Relaxed structures from a DFT study of CH3 adsorbed on Si-terminated C54-TiSi2(111) precovered with 5.9 I per nm²

They can include metastable forms and reference structures, such as a clean host or a free molecule. Learned potentials proposed many of the starting structures, and made any amorphous part.

A slab (CH3I8Si48Ti24), relaxed in rev-vdW-DF2 with the first 30 atoms held:
84
Lattice="11.8869 0 0 -3.2621 11.4608 0 0 0 22.5" pbc="T T F"
Si 0.07 2.651 6
Si 6.014 2.651 6
Si 2.945 6.471 6
Si 8.889 6.471 6
Si -0.123 10.292 6
Si 5.82 10.292 6
Si 3.042 1.896 6.934
Si 8.986 1.896 6.934
Si -0.026 5.716 6.934
Si 5.917 5.716 6.934
Si 2.849 9.536 6.934
Si 8.792 9.536 6.934
Ti 5.072 0.384 7.256
Ti 11.016 0.384 7.256
Ti 2.004 4.204 7.256
Ti 7.947 4.204 7.256
Ti -1.065 8.024 7.256
Ti 4.879 8.024 7.256
Ti -0.968 3.448 8.19
Ti 4.975 3.448 8.19
Ti 1.907 7.269 8.19
Ti 7.85 7.269 8.19
Ti -1.162 11.089 8.19
Ti 4.782 11.089 8.19
Si 1.062 1.936 8.512
Si 7.005 1.936 8.512
Si 3.937 5.757 8.512
Si 9.88 5.757 8.512
Si 0.868 9.577 8.512
Si 6.812 9.577 8.512
Si 3.979 1.215 9.439
Si 9.91 1.22 9.43
Si 0.895 5.034 9.432
Si 6.852 5.035 9.441
Si -2.158 8.857 9.441
Si 3.777 8.856 9.432
Si 2.88 3.475 9.712
Si 8.872 3.458 9.718
Si -0.141 7.276 9.723
Si 5.757 7.298 9.709
Si 2.734 11.096 9.722
Si 8.63 11.116 9.707
Si 5.924 2.717 10.494
Si 8.807 6.539 10.492
Si -0.2 10.361 10.503
Si 2.858 6.473 10.628
Si 5.738 10.299 10.637
Si -0.005 2.656 10.655
Ti 7.919 1.137 11.094
Ti 2.04 1.161 11.105
Ti -1.09 4.952 11.101
Ti 4.905 4.98 11.105
Ti 1.79 8.772 11.102
Ti 7.785 8.8 11.102
Ti 5 0.413 11.961
Ti 10.924 0.382 11.974
Ti 1.889 4.182 11.981
Ti 7.88 4.234 11.961
Ti 4.778 8.018 11.971
Ti -1.135 8.052 11.963
Si 9.828 2.647 12.138
Si 3.914 2.705 12.224
Si 0.797 6.464 12.159
Si 6.786 6.518 12.205
Si -2.215 10.34 12.194
Si 3.682 10.296 12.158
Si 6.272 2.452 12.837
Si 9.14 6.274 12.832
Si 0.143 10.071 12.848
Si 2.854 6.844 13.22
Si 5.72 10.714 13.234
Si -0.053 3.058 13.308
I 0.347 0.002 14.581
I 3.126 3.713 14.618
I 6.101 7.628 14.565
I 1.303 11.271 14.83
I 7.393 3.685 14.854
I -1.564 7.418 14.855
C -0.499 3.365 15.138
H -0.717 4.441 15.241
H 10.503 2.78 15.431
I 2.313 7.36 15.682
I 5.173 11.239 15.69
H 0.338 3.12 15.806

A slab (CH3I8Si48Ti24), relaxed in rev-vdW-DF2 with the first 30 atoms held:
84
Lattice="11.8869 0 0 -3.2621 11.4608 0 0 0 22.5" pbc="T T F"
Si 0.07 2.651 6
Si 6.014 2.651 6
Si 2.945 6.471 6
Si 8.889 6.471 6
Si -0.123 10.292 6
Si 5.82 10.292 6
Si 3.042 1.896 6.934
Si 8.986 1.896 6.934
Si -0.026 5.716 6.934
Si 5.917 5.716 6.934
Si 2.849 9.536 6.934
Si 8.792 9.536 6.934
Ti 5.072 0.384 7.256
Ti 11.016 0.384 7.256
Ti 2.004 4.204 7.256
Ti 7.947 4.204 7.256
Ti -1.065 8.024 7.256
Ti 4.879 8.024 7.256
Ti -0.968 3.448 8.19
Ti 4.975 3.448 8.19
Ti 1.907 7.269 8.19
Ti 7.85 7.269 8.19
Ti -1.162 11.089 8.19
Ti 4.782 11.089 8.19
Si 1.062 1.936 8.512
Si 7.005 1.936 8.512
Si 3.937 5.757 8.512
Si 9.88 5.757 8.512
Si 0.868 9.577 8.512
Si 6.812 9.577 8.512
Si 3.983 1.209 9.434
Si 9.909 1.234 9.435
Si 0.885 5.018 9.434
Si 6.861 5.048 9.437
Si -2.198 8.851 9.447
Si 3.791 8.861 9.437
Si 2.884 3.456 9.709
Si 8.855 3.477 9.737
Si -0.183 7.279 9.707
Si 5.793 7.289 9.728
Si 2.727 11.098 9.704
Si 8.636 11.126 9.727
Si 5.93 2.727 10.508
Si 2.854 6.536 10.487
Si -0.212 10.326 10.479
Si 0.002 2.664 10.647
Si 8.787 6.504 10.603
Si 5.733 10.333 10.583
Ti 2.056 1.122 11.081
Ti 7.923 1.142 11.103
Ti -1.07 4.956 11.104
Ti 4.863 4.986 11.082
Ti 1.802 8.791 11.069
Ti 7.734 8.8 11.192
Ti 5.012 0.387 11.969
Ti 10.988 0.456 12.005
Ti 1.887 4.119 11.999
Ti 7.848 4.314 11.988
Ti -1.143 7.976 11.979
Ti 4.758 8.085 11.966
Si 9.77 2.677 12.141
Si 3.719 10.341 12.123
Si 0.858 6.47 12.242
Si 6.7 6.544 12.155
Si -2.218 10.306 12.221
Si 3.928 2.675 12.257
Si 6.288 2.415 12.844
Si 3.189 6.204 12.822
Si 0.112 10.1 12.817
Si 5.938 10.285 13.118
Si 8.814 6.748 13.182
Si -0.132 3.124 13.254
I 0.412 0.016 14.578
I 2.957 3.438 14.701
I 0.009 7.351 14.671
I 7.259 3.677 14.841
I 4.243 7.437 14.848
I 1.495 11.22 14.866
C 5.684 10.687 14.975
H 9.208 0.277 15.169
H 4.625 10.521 15.228
I 8.203 7.293 15.633
H 6.317 10.037 15.597
I -0.804 3.545 15.689

A slab (CH3I8Si48Ti24), relaxed in rev-vdW-DF2 with the first 30 atoms held:
84
Lattice="11.8869 0 0 -3.2621 11.4608 0 0 0 22.5" pbc="T T F"
Si 0.07 2.651 6
Si 6.014 2.651 6
Si 2.945 6.471 6
Si 8.889 6.471 6
Si -0.123 10.292 6
Si 5.82 10.292 6
Si 3.042 1.896 6.934
Si 8.986 1.896 6.934
Si -0.026 5.716 6.934
Si 5.917 5.716 6.934
Si 2.849 9.536 6.934
Si 8.792 9.536 6.934
Ti 5.072 0.384 7.256
Ti 11.016 0.384 7.256
Ti 2.004 4.204 7.256
Ti 7.947 4.204 7.256
Ti -1.065 8.024 7.256
Ti 4.879 8.024 7.256
Ti -0.968 3.448 8.19
Ti 4.975 3.448 8.19
Ti 1.907 7.269 8.19
Ti 7.85 7.269 8.19
Ti -1.162 11.089 8.19
Ti 4.782 11.089 8.19
Si 1.062 1.936 8.512
Si 7.005 1.936 8.512
Si 3.937 5.757 8.512
Si 9.88 5.757 8.512
Si 0.868 9.577 8.512
Si 6.812 9.577 8.512
Si 3.957 1.196 9.434
Si 9.928 1.233 9.436
Si 0.873 5.027 9.444
Si 6.863 5.039 9.44
Si -2.171 8.87 9.434
Si 3.79 8.851 9.436
Si 2.889 3.453 9.704
Si 8.862 3.477 9.728
Si -0.183 7.302 9.723
Si 5.796 7.278 9.711
Si 2.691 11.096 9.713
Si 8.663 11.118 9.739
Si 5.922 2.715 10.498
Si 2.855 6.516 10.479
Si 5.734 10.365 10.503
Si -0.016 2.679 10.625
Si 8.802 6.498 10.585
Si -0.196 10.295 10.65
Ti 2.011 1.133 11.113
Ti 7.93 1.165 11.08
Ti 4.862 4.971 11.065
Ti 1.862 8.77 11.09
Ti 7.734 8.78 11.109
Ti -1.069 4.968 11.16
Ti 4.954 0.303 11.997
Ti 10.925 0.498 11.991
Ti 1.929 4.144 11.976
Ti 7.832 4.272 11.983
Ti 4.807 8.041 11.968
Ti -1.125 8.067 11.993
Si 9.784 2.725 12.121
Si 6.759 6.522 12.136
Si -2.303 10.324 12.145
Si 3.94 2.656 12.238
Si 0.848 6.482 12.212
Si 3.733 10.327 12.261
Si 6.267 2.37 12.838
Si 3.178 6.261 12.814
Si 6.091 10.078 12.843
Si 8.93 6.643 13.137
Si -0.036 2.969 13.248
Si -0.313 10.739 13.259
I 0.223 7.613 14.572
I 2.956 3.53 14.698
I 2.788 11.111 14.709
I 7.234 3.711 14.835
I 4.499 7.378 14.833
I 7.109 11.299 14.859
C -0.475 3.3 15.077
H 10.326 3.188 15.221
H -0.18 4.328 15.338
I 8.462 7.123 15.638
H 0.049 2.602 15.746
I -0.961 11.156 15.704

A slab (I8Si48Ti24), relaxed in rev-vdW-DF2 with the first 30 atoms held:
80
Lattice="11.8869 0 0 -3.2621 11.4608 0 0 0 22.5" pbc="T T F"
Si 0.07 2.651 6
Si 6.014 2.651 6
Si 2.945 6.471 6
Si 8.889 6.471 6
Si -0.123 10.292 6
Si 5.82 10.292 6
Si 3.042 1.896 6.934
Si 8.986 1.896 6.934
Si -0.026 5.716 6.934
Si 5.917 5.716 6.934
Si 2.849 9.536 6.934
Si 8.792 9.536 6.934
Ti 5.072 0.384 7.256
Ti 11.016 0.384 7.256
Ti 2.004 4.204 7.256
Ti 7.947 4.204 7.256
Ti -1.065 8.024 7.256
Ti 4.879 8.024 7.256
Ti -0.968 3.448 8.19
Ti 4.975 3.448 8.19
Ti 1.907 7.269 8.19
Ti 7.85 7.269 8.19
Ti -1.162 11.089 8.19
Ti 4.782 11.089 8.19
Si 1.062 1.936 8.512
Si 7.005 1.936 8.512
Si 3.937 5.757 8.512
Si 9.88 5.757 8.512
Si 0.868 9.577 8.512
Si 6.812 9.577 8.512
Si 3.963 1.216 9.445
Si 9.911 1.207 9.442
Si 0.908 5.05 9.432
Si 6.854 5.032 9.441
Si -2.162 8.857 9.437
Si 3.769 8.86 9.428
Si 8.861 3.449 9.725
Si 2.883 3.484 9.724
Si -0.149 7.283 9.722
Si 5.752 7.296 9.709
Si 2.73 11.103 9.725
Si 8.633 11.107 9.711
Si -0.057 2.68 10.505
Si 5.92 2.702 10.497
Si 8.806 6.538 10.494
Si -0.224 10.369 10.506
Si 2.871 6.491 10.639
Si 5.73 10.289 10.635
Ti 7.924 1.133 11.112
Ti 1.994 1.18 11.105
Ti -1.09 4.958 11.095
Ti 4.906 4.974 11.093
Ti 1.773 8.785 11.097
Ti 7.79 8.8 11.104
Ti 10.886 0.34 11.973
Ti 4.982 0.422 11.96
Ti 7.883 4.228 11.967
Ti 1.954 4.259 12.01
Ti 4.776 8.022 11.976
Ti -1.151 8.055 11.966
Si 0.803 6.489 12.145
Si 3.905 2.704 12.227
Si 9.796 2.662 12.202
Si 6.78 6.512 12.206
Si 3.656 10.291 12.154
Si -2.227 10.352 12.239
Si 6.262 2.465 12.847
Si 0.203 2.593 12.849
Si 9.134 6.265 12.836
Si 0.122 10.079 12.854
Si 2.83 6.923 13.243
Si 5.695 10.659 13.243
I 3.145 3.802 14.625
I 6.082 7.572 14.576
I -3.007 11.423 14.684
I 1.237 11.316 14.831
I 7.434 3.652 14.871
I -1.523 7.345 14.851
I 2.297 7.454 15.691
I 5.101 11.165 15.683
